{"compound": "tetragonal zirconium oxide sulfide(100) surface", "space_group": "No. 129", "system": "film thickness 3.6 Å", "method": "PBEsol0", "electron affinity [eV]": 3.7}
{"compound": "Si2CGe", "space_group": "P3m1", "system": "(11-20) surface, 8.6 Å film", "method": "LDA", "remark": "doubtful: it includes the strain energy of another functional's geometry", "surface energy [J/m²]": 0.5}